DFT results

Calculations on In8Te3Se3S2 in #156 (+2.4% uniaxial strain along [1-100], other dimensions held) with PET-OMat-S+D3(BJ) (machine-learned potential) yield an energy difference ΔE with respect to the unstrained lattice of 3.103 meV atom⁻¹ and a uniaxial stress σ (positive in tension) of 1.329 GPa.